Compound  Case  Functional  Remark  Result
Ru(0001), with a full layer of H in fcc hollows  surface Ru atom (bonded to 2 H and 9 Ru, and to 2 C of the adsorbate; 0.3 Å above the adsorbate-free surface's top heavy atom) beside intact adsorbed 3-hexyne, coverage 0.99 per nm²  r²SCAN+rVV10  at best metastable, as a reacted form is lower; a bond of the surface opens  bond length d(Ru-H) 1.79 Å; shortest Ru-Ru bond distance 2.61 Å; upper end of the Ru–Ru bond-length range 2.85 Å; length of the shortest ruthenium–carbon bond to the adsorbate 2.22 Å; d_max(Ru–C) to the adsorbate 2.25 Å
bare (110) face of RuAl  surface Ru atom (bonded to H, 6 Al and 4 Ru, and to C and Al of the adsorbate; 0.2 Å above the adsorbate-free surface's top heavy atom) beside intact adsorbed AlEt3, coverage 1.00 per nm²  r²SCAN+rVV10  -  bond length d(Ru-H) 2.02 Å; smallest bond length d(Ru–Al) 2.56 Å; maximum Ru–Al bond length 2.69 Å; shortest Ru-Ru bond distance 2.93 Å; upper end of the Ru–Ru bond-length range 3.13 Å; interatomic distance of the Ru-C bond (substrate to adsorbate) 2.52 Å